Simulation summary

## Pd6Se (space group P4/mmm)
DFT-PBEsol results
weighted surface energy γ̄ (Wulff shape): 1.18 J/m^2
proportion of the equilibrium particle surface occupied by the dominant facet type: 31 %
ECS flatness: 1.65
particle elongation (Gibbs–Wulff construction): 1
sphericity of the Wulff shape: 0.91
E_form (5 nm NP): 0.048 eV/atom